Task: estimate the PBE0-D3(BJ) on r2SCAN+rVV10 geometries result for the reaction P=O + NH3 → P(NH2)-OH of one molecule with one P=O bond in phosphosilicate glass (PSG) with P:Si = 1:8 (Si32P4O74 model) (at one 1.45 Å bond picked for a low transition state and for a low product, with the attacked P bonded to 4 O, and the double bond's O to 1 P) (remark: the same calculation in r2SCAN+rVV10 missed its lab check on reaction energies; the glass is a bond-switching model).
Answer: reaction energy (from the free gas and the empty glass, negative if favourable) 0.04 eV

Task: estimate the PBEsol+SOC + Boltzmann transport result for C11b WSi2(101), Si termination, smooth bare surface ((Si) subsurface layer 0.98 Å below the top layer as cut, p(1×1) cell) (remark: the same calculation in r2SCAN missed its lab check on pure metals).
Answer: diffuseness 1 - p of electron scattering (share of drift momentum lost, 0 if specular) 0.486, added resistivity times thickness per surface of a thick film (averaged over current directions) 47.93 μΩ cm nm, added resistivity times thickness per surface of a thick film (current along [010]) 4.75 μΩ cm nm, added resistivity times thickness per surface of a thick film (current along [10-1]) 89.54 μΩ cm nm, diffuseness 1 - p of electron scattering (share of drift momentum lost, 0 if specular) (before relaxation) 0.485 and added resistivity times thickness per surface of a thick film (if it were fully diffuse) 98.56 μΩ cm nm

Task: estimate the DFT (LDA) result for polar orthorhombic ZrO2 with Ge substituting for 6.25% of the cations ((001) film, biaxial strain ε = -2%, one Zr30Ge2O64 quasirandom cell, lowest-lying unconstrained +P to −P path found, 32 f.u.) (remark: not checked against measurements; the path passes a structure below both polar states).
Answer: switching barrier 5.6 meV per formula unit

Task: estimate the scalar-relativistic PBE0 result for a pair of neutral W atoms in vacuum (lowest electronic state found, relative to the separated-atom limit) (remark: not checked against measurements; lacks spin-orbit coupling, which matters here).
Answer: interaction energy (1.1 Å apart) 155.8 eV, interaction energy (1.2 Å apart) 91.72 eV, interaction energy (1.3 Å apart) 52.76 eV, interaction energy (1.4 Å apart) 28.94 eV, interaction energy (1.5 Å apart) 14.53 eV and interaction energy (1.6 Å apart) 6.021 eV

Task: estimate the r2SCAN+rVV10 result for wurtzite AlN with In on 33.3% of the cation sites (stress-free, one quasi-random Al32In16N48 cell, uniform polarization reversal through the layered hexagonal structure) (remark: not checked against measurements).
Answer: switching barrier 346.7 meV per formula unit, energy of the reversed state relative to the start, with the dopants left in place -0.2 meV per formula unit and spontaneous polarization (half the charge switched along c) 125.7 μC/cm²

Q: What does hybrid DFT (HSE06) give for an interstitial Nb atom (Nb_i) in Si (charge 0, spin 1/2, about C3v symmetry, nucleus: Nb with 10 Si at 2.45 to 2.81 Å, part of the defect and with the most spin) (remark: not checked against measurements; sensitive to the k-mesh)?
A: The quadrupole coupling eQVzz/h of ⁹³Nb is -19.6 MHz and the field-gradient asymmetry η is 0.00.

Task: estimate the r2SCAN+rVV10 result for silanol-terminated alpha-cristobalite SiO2 (101) surface (4.9 single OH/nm²) after a HCl uptake of 1.2 molecules/nm² (1.63 nm² surface cell).
Answer: mean Bader charge (added H bonded to 1 O) 0.63 e and mean H-O bond length (added H bonded to 1 O) 1.041 Å

Q: What does a mean-field microkinetic model on RPBE//rev-vdW-DF2 (worse than guessing on published processes) give for AB-type thermal ALD of Ru on Ru(10-15) (A = Ru(EtCp)2, B = O2) (doses: 10 Pa for 2 s then 100 Pa for 10 s, with 5 s purges) (remark: this model missed its lab check; every site acts as a step edge in the model; the precursor already loosens a ligand as it lands; the model has no sink for the precursor's carbon, so any that stays limits growth; saturation is unsure, as dense layers rebuild the surface; no growth of Ru, with solid RuO2 favoured; that may be false, as this functional puts deposition too far uphill)?
A: The net Ru growth per cycle (100 °C) is 0.00 atoms/nm².

Q: What does ωB97M-V without VV10//ωB97X-D3(BJ) give for gaseous W(PF3)2 (name: bis(trifluorophosphine)tungsten) (remark: not checked against measurements)?
A: The mean static electronic polarizability is 15.9 Å³.

Task: estimate the DFT (LDA) result for B-doped tetragonal (P42/nmc) ZrO2 with B on 6.25% of cation sites and compensating vacancies on 1.56% of O sites (stress-free, Zr30B2O63 SQS supercell, one configuration) (remark: not checked against measurements; the tetragonal cell is distorted, and is tetragonal only on average).
Answer: shortest edge of the pseudocubic cell 5.035 Å, middle edge of the pseudocubic cell 5.041 Å and longest edge of the pseudocubic cell 5.110 Å

Q: What does r2SCAN on r2SCAN+rVV10 geometries give for a surface Ga atom (bonded to 3 N, and to O of the adsorbate; level with the adsorbate-free surface's top heavy atom) beside intact adsorbed acetic acid on clean GaN(10-10) surface (coverage 1.01 × 10¹⁴ cm⁻²) (remark: at best metastable, as a reacted form is lower)?
A: The Bader charge of Ga (ground state) is 1.68 e and the Bader charge of Ga (with the core hole, counting its charge) is 2.00 e.

Task: estimate the optB88-vdW//rev-vdW-DF2 result for splitting of BHOC(CH3)(CHC(CH3)(O))* on Rh(111) into co-product adsorbates acetylacetonate (acac*) and BH* (acac: acetylacetonate) (remark: the same calculation in rev-vdW-DF2 missed its lab check).
Answer: activation barrier from the adsorbed reactant 1.23 eV

Task: estimate the PW6B95-D3(BJ)//ωB97X-D3(BJ) result for an intermediate of the gas-phase ligand exchange CuCl + Al(C2H5)3 → Cu(C2H5) + Al(C2H5)2Cl (singlet, with both the old and the new bonds) (remark: not checked against measurements).
Answer: enthalpy at 298 K relative to the separated reactants -163.2 kJ/mol

Q: What does r2SCAN-D4//ωB97X-D3(BJ) give for the gas-phase dissociative ionization e⁻ + RuCpMe(CO)2 → RuCpMe(CO) + CO⁺ + 2 e⁻ (remark: not checked against measurements)?
A: The thermochemical threshold energy at 0 K is 16.21 eV.

Q: What does ωB97M-V/SMD//B3LYP-D4 with no outer waters give for [Cd(HPO4)(H2O)5](aq) (distorted octahedral, singlet, ligand bound by 1 phosphoryl O, protonated at phosphoryl O; ligand, in any protonation state: phosphate)?
A: The Wiberg bond order from Cd to the ligand's phosphoryl O is 0.14, the lowest Wiberg bond order from Cd to water is 0.09 and the highest Wiberg bond order from Cd to water is 0.12.

Task: estimate the ωB97X-D3(BJ) result for gaseous SbHBr⁺ (singlet, cation of: bromohydridoantimony).
Answer: harmonic wavenumber (mode 1 of 3 in ascending order) 328 cm-1, harmonic wavenumber (mode 2 of 3 in ascending order) 677 cm-1 and harmonic wavenumber (mode 3 of 3 in ascending order) 2040 cm-1

Q: What does LAK on r2SCAN geometries give for an O atom (bonded to 1 In, 2 Ga and 1 Zn at 1.94 to 2.09 Å) in a-In–Ga–Zn–O with cation ratio In:Ga:Zn = 1:3:2 (defect-free, melt-quenched sample 7) (remark: such values missed their lab check; a learned potential made the glass)?
A: The quadrupole coupling C_Q of ¹⁷O is 1.47 MHz.

Q: What does PBEsol on r2SCAN+rVV10 geometries give for a vacuum-separated Hf0.5Zr0.5O2 (101) slab containing 6 cation planes and constructed from the tetragonal structure (space group P42/nmc) (indexed on a 3.6 × 3.6 × 5.2 Å cell, Hf and Zr in alternate planes, bare, doped with 2 Gd for Hf and 1 O vacancy per 45 Å² cell, dopants in the second cation layer) (remark: not checked against measurements)?
A: The solution energy (taking up bixbyite Gd2O3 and giving off monoclinic HfO2) is -0.747 eV per Gd and the change on doping in the vacuum-level step (face near the dopants minus far face) is -1.08 eV.

Task: estimate the rev-vdW-DF2//r2SCAN+rVV10 result for the reaction O-H* + TiCl4 → O-TiCl3* + HCl on a-Al2O3 (7.2 OH/nm²) (1.11 nm² supercell) (remark: r2SCAN+rVV10 missed its lab check on barriers; one patch of a glass that a learned potential made; other bonds change too; the slab has a lower form).
Answer: activation barrier (from the adsorbed state) 0.54 eV and transition-state energy (relative to the separated reactants) -0.73 eV

Task: estimate the DFT (r2SCAN) result for Pt on Ga's site in InGaZnO4 (P2/m) (Ga and Zn ordered in rows, charge -1) (remark: such values missed their lab check).
Answer: initial-state O 1s binding-energy shift from the perfect crystal (mean over 2 atoms 4.3 Å from the defect's centre) -0.65 eV

Task: estimate the HSE06-D3(BJ)//r2SCAN+rVV10 result for the reaction O-H* + BuCN → O-(BuCN·H)* (BuCN = pentanenitrile) on a-HfO2 (6.7 OH/nm²) (1.19 nm² supercell) (remark: not checked against measurements; one patch of a glass that a learned potential made).
Answer: reaction energy (from the separated reactants to the adsorbed products) -1.34 eV

Q: What does RPBE give for a 3-atom Ag cluster on TiN(111), with a full layer of F in the places of the next N (lowest form found, unreacted with the surface) (remark: the same calculation in r2SCAN+rVV10 missed its lab check; an idealized termination)?
A: The binding energy per atom against isolated adatoms (positive if bound) is 0.79 eV, the energy to detach one atom as an isolated adatom is 0.81 eV, the energy per atom relative to the bulk metal is 1.21 eV and the binding energy per atom against free atoms (positive if bound) is 0.81 eV.

Task: estimate the r2SCAN with a full core hole result for an O atom (neighbours Zn at 1.89 Å (which has 4 O), Zn at 1.96 Å (4 O), In at 2.05 Å (6 O)) in amorphous In-Ga-Zn oxide (In:Ga:Zn = 1:3:6) (defect-free, quenched sample 4, 1 eV broadening, energy scale calibrated to ZnO's measured peak) (remark: not checked against measurements; a learned potential made the glass).
Answer: peak cross-section of the O K-edge absorption (1st of 3 peaks) 0.94 Mb, peak cross-section of the O K-edge absorption (2nd of 3 peaks) 0.88 Mb and peak cross-section of the O K-edge absorption (3rd of 3 peaks) 0.43 Mb

Task: estimate the LC-ωPBE-D3(BJ)/SMD//B3LYP-D4 with no outer waters result for the aqueous conversion of [Ag(C2O4)(H2O)2]⁻ (roughly tetrahedral, singlet, ligand bound by 2 carboxyl O) to [Ag(C2O4)(H2O)]⁻ (trigonal planar, singlet, ligand bound by 2 carboxyl O) (balanced by liquid water; ligand, in any protonation state: oxalate) (remark: not checked against measurements).
Answer: standard Gibbs energy change at 25 °C -7.4 kJ/mol

Q: What does HSE06 on r2SCAN geometries give for an In atom (bonded to 5 O at 2.05 to 2.18 Å) in a-In-Zn-O (cation ratio In:Zn = 5:1) (defect-free, melt-quenched sample 2) (remark: such values missed their lab check, which had only other elements; a learned potential made the glass)?
A: The quadrupole coupling C_Q of ¹¹⁵In is 203 MHz.

Q: What does RPBE ΔSCF on r2SCAN+rVV10 geometries give for a surface Ru atom (bonded to 6 Al and 4 Ru, and to C of the adsorbate; 0.1 Å above the adsorbate-free surface's top heavy atom; one of 2 alike) beside reacted Co(CO)3(NO) (split into C2CoNO3 (on Al and Ru) and CO (on Ru)) on clean RuAl(110) surface (coverage 1.00 × 10¹⁴ cm⁻²) (remark: its lab check passed, but had no case like this; other products may be lower)?
A: The core-level Ru 3d5/2 binding-energy shift (relative to the substrate's own line) is 0.36 eV.

Q: What does PBE0-D3(BJ)//ωB97X-D3(BJ) give for the gas-phase dissociative electron attachment e⁻ + ZrOI → ZrI + O⁻ (remark: not checked against measurements; a ground state's spin is unsure)?
A: The thermochemical threshold energy at 0 K is 6.26 eV.

Q: What does HSE06 on r2SCAN geometries give for the antiphase domain boundary on (110) in SeZn (F-43m) (2% biaxial in-plane compression, following lateral sliding out of the ideal configuration) (remark: not checked against measurements)?
A: The fault energy is 2087 mJ/m².

Q: What does HSE06 (partly with r2SCAN force constants) + T-matrix and Boltzmann transport give for Fe incorporated on the Ga sublattice (FeGa) in AsGa (neutral charge state, spin moment 5 μB, defect density 1×10²⁰ cm⁻³) (remark: the same calculation in r2SCAN missed its lab check; leaves out scattering by the defect's spin or reorientation; the change in the bonds probably reaches beyond the atoms calculated)?
A: The mean phonon-defect scattering rate (0.5 THz) is 0.019 ns⁻¹, the mean phonon-defect scattering rate (1 THz) is 0.35 ns⁻¹, the mean phonon-defect scattering rate (1.5 THz) is 2.3 ns⁻¹, the mean phonon-defect scattering rate (2 THz) is 14 ns⁻¹, the mean phonon-defect scattering rate (3 THz) is 16 ns⁻¹ and the mean phonon-defect scattering rate (4 THz) is 2.8 ns⁻¹.

Q: What does RPBE//rev-vdW-DF2 give for Al(C2H5)Cp adsorbed on Al/Ir-terminated IrAl(110) (remark: the same calculation in rev-vdW-DF2 missed its lab check)?
A: The formation energy (against Al(s), CH4(g) and H2(g)) is 6.38 eV.

Q: What does PBEsol on rescaled r2SCAN geometries give for a suspended 0.91 nm diameter [100]-oriented nanowire of AlNi (Pm-3m) (wire stoichiometry Al8Ni8, 16 atoms in the 1D unit cell) (remark: not checked against measurements)?
A: The excess energy over the bulk crystal (0 K) is 0.725 eV/atom and the excess energy per nominal surface area (0 K) is 2.26 J/m².

Q: What does rev-vdW-DF2 give for Si2H6(ads) on CoSi(100) with Co/Si termination (remark: some starts fell apart, so it may be short-lived)?
A: The shortest bond from adsorbate Si to surface Co is 2.26 Å, the shortest bond from adsorbate Si to surface Si is 2.47 Å, the shortest bond from adsorbate H to surface Co is 1.53 Å, the longest Si-H bond length within the adsorbate is 1.78 Å and the Si-Si bond length within the adsorbate is 2.64 Å.